Simulation summary

shorted capacitor of polar (Pca21) Hf0.5Zr0.5O2 (001) on Ti-ended TiN(111) and under W(110), 8 cation planes thick, ordered alloy, rock-salt TiN and bcc W strained to fit the film, abrupt single-domain model, polarization counted from cubic fluorite / spin-polarized r2SCAN+rVV10 on geometries relaxed without spin (remark: not checked against measurements) / energy difference between polarization states (up minus down) -0.83 J m⁻²